Calculated properties

SevenNet-l3i5 (machine-learned potential) predicts that Zr₂N₂O (C2/m, No. 12) has a formation energy from the elements of -2.02 eV per atom. r²SCAN gives ScCrInC (P6̄m2, No. 187) (fixed ScNbInC cell) a total magnetic moment per atom of 0.60 Bohr magnetons per atom. PBE+D3(BJ) predicts that NbMoSn₂S₈ (Pmm2, No. 25) ((010) biaxial strain, ε = +0.75%) has a largest Nb–ligand distance in the first coordination shell of 2.477 Å and an out-of-plane strain ε_⊥ for the (010) orientation of -0.535 %. mBJ predicts that Cu2InGaO4 (C2/m) (remark: doubtful) has a directionally averaged hole effective mass (harmonic mean) of 3.323 m_0.